Computed values

Ag⁻ production from gas-phase AgS by electron attachment with S atom loss by PBE0-D3(BJ)//ωB97X-D3(BJ) (remark: not checked against measurements) → thermochemical threshold at 0 K 1.18 eV
gas-phase ion-pair formation e⁻ + Al(C5Me5)Me → Al(C5Me5)⁺ + CH3⁻ + e⁻ by r2SCAN-D4//ωB97X-D3(BJ) (remark: not checked against measurements) → thermochemical threshold at 0 K 8.08 eV
gas-phase ion-pair formation e⁻ + SeH(OtBu) → SeH⁻ + OtBu⁺ (rearranged) + e⁻ by PBE0-D3(BJ)//ωB97X-D3(BJ) (remark: not checked against measurements) → thermochemical threshold at 0 K 5.93 eV
the gas-phase dissociative ionization e⁻ + InMe2(iPr) → InMe2 + iPr⁺ + 2 e⁻ by B2GP-PLYP-D3(BJ)//ωB97X-D3(BJ) (remark: not checked against measurements) → thermochemical threshold at 0 K 9.59 eV